PBE+D3(BJ) predicts that W3PtS2Se6 (P3m1) (+6.75% shear strain between [1-100] and [0001]) has a mean NN distance of 2.499 Å, a shortest Pt–X distance (X in the first shell) of 2.533 Å and a distance from Pt to its farthest first-shell neighbor of 2.579 Å.
LDA gives Mg2TiGeO6 (R3) (+1% uniaxial strain along [0001], other dimensions held) a mean NN distance of 1.893 Å, a shortest Mg–X distance (X in the first shell) of 2.022 Å and a distance from Mg to its farthest first-shell neighbor of 2.156 Å.
PBE gives Zr3TiO8 (I-42m) (on the lattice of HfZr3O8) a mean NN distance of 1.996 Å and an average nearest-neighbor distance at the 4-coordinate Ti site of 1.869 Å.
PBE gives LiNbSO (Pmm2) (-2.4% uniaxial strain along [100], other dimensions held) a mean NN distance of 2.064 Å, a shortest S–X distance (X in the first shell) of 2.370 Å and a distance from S to its farthest first-shell neighbor of 2.394 Å.
PBE predicts that B2 CsH (sheared by +1.5% between the [110] and [001] axes) has a mean NN distance of 3.318 Å, a shortest Cs–X distance (X in the first shell) of 3.318 Å and a distance from Cs to its farthest first-shell neighbor of 3.365 Å.
r²SCAN+rVV10 predicts that B3N2As (#187) (constrained to the B3N2P lattice) has a mean NN distance of 1.608 Å and an average nearest-neighbor distance at the 3-coordinate As site of 1.608 Å.
r2SCAN gives InCu3 (#221) (constrained to the Ag3In lattice) a mean NN distance of 2.962 Å and an average nearest-neighbor distance at the 12-coordinate Cu site of 2.962 Å.
PBE gives PbSc2CdO6 (#187) (constrained to the ZnSc2PbO6 lattice) a mean NN distance of 2.088 Å and an average nearest-neighbor distance at the 5-coordinate Cd site of 2.134 Å.